When a perovskite BaTiO3 supercell of 8 formula units with 1 Ba replaced by La and another 1 by Na (most favorable arrangement found, cell and ions relaxed, space group Cm (No. 8), referred to pseudo-cubic axes a ≤ b ≤ c) is calculated with DFT (PBEsol) (remark: the same calculation in PBEsol on the r2SCAN+rVV10 structure missed its lab check), the optical permittivity along a is 6.19, the optical permittivity along b is 6.09 and the optical permittivity along c is 6.09.
When perovskite SrTiO3 with 2 Er for Ti and 1 O vacancy in 8 formula units (lowest arrangement found, stress-free, space group P1, pseudocubic axes a ≤ b ≤ c) is calculated with PBEsol on r2SCAN+rVV10 geometries (remark: this method missed its lab check), the optical permittivity along a is 4.95, the optical permittivity along b is 5.06 and the optical permittivity along c is 4.79.